First-principles data

compound, symmetry, system, functional, result
α-titanium, #194, "Co_Ti, 1/36 substitution", r2SCAN+rVV10, density of states within about 0.4 eV of the Fermi energy 1.182 states/eV per atom
infinite-layer CaCuO2, -, -, r2SCAN+D4, density of states within about 0.4 eV of the Fermi energy 0.180 states/eV per atom
Mg5Pt20Zn13Sn2, C2/m, middle pair, r2SCAN+D3(BJ)-ATM, density of states within about 0.4 eV of the Fermi energy 0.211 states/eV per atom
U2FeS5, #15, -, r2SCAN meta-GGA, density of states within about 0.4 eV of the Fermi energy 0.631 states/eV per atom; spin polarization near E_F 66.08 %; largest atomic spin magnetic moment 2.214 μ_B